SnGeSi10 (P3m1) | r2SCAN meta-GGA | lattice parameter along the a axis 3.926 angstrom | unit-cell parameter c 19.27 angstrom
AgBC4P4 (P-43m) | HSE06 hybrid DFT | bulk modulus 25 GPa
Ga2In3Te5(110) (I4/mmm), 6.1 Å film | r2SCAN+SOC (remark: doubtful: the k-mesh, or the interpolation on it, may be too coarse) | D(E) averaged from about 0.2 eV below to about 0.2 eV above E_F 0.350 states/eV per atom
Nb2HfTi2C5 (R3m), neutral vacant Hf site (VHf), 40-atom cell | r2SCAN+SOC | D(E) averaged from about 0.4 eV below to about 0.4 eV above E_F 0.263 states/eV per atom